Calculated properties

Al24Sc7SbN32 in Cm, no spin; r²SCANh; average volume per atom: 11 Å³ per atom
Zn7YbSm16Sb32 in I-42m; r²SCAN+rVV10; average volume per atom: 27 Å³ per atom
Zn2HgTe3 in Cc; r²SCAN+rVV10; average volume per atom: 30 Å³ per atom
Rb2AgPS4 in P-1; r²SCAN; average volume per atom: 28 Å³ per atom
Cu24P7NSe16S16 in Cm; r²SCANh; average volume per atom: 18 Å³ per atom
GaZr3Te3 in P21/m; GGA-PBEsol; average volume per atom: 25 Å³ per atom
Nb2Y5O12 in C2/m; r²SCAN+rVV10; average volume per atom: 13 Å³ per atom
MoTa15Ag16O48 in P1; r²SCAN; average volume per atom: 12 Å³ per atom
Ta4BaO11 in P6322; r²SCAN; average volume per atom: 13 Å³ per atom
thallium tantalum selenide in I-43m; r²SCAN+rVV10; average volume per atom: 31 Å³ per atom
Be4CaSrN4 in P-3m1; r²SCAN; average volume per atom: 10 Å³ per atom
MoLaO4 in C2/c; HSE06; average volume per atom: 14 Å³ per atom